crystal; symmetry; system; functional; DOS near EF (about ±0.4 eV) [states/eV per atom]
molybdenum phosphide Mo₈P₅; Pm, no. 6; neutral Mo vacancy (VMo) (site 3 of 8), periodic cell with 26 atoms; r²SCAN+SOC; 0.587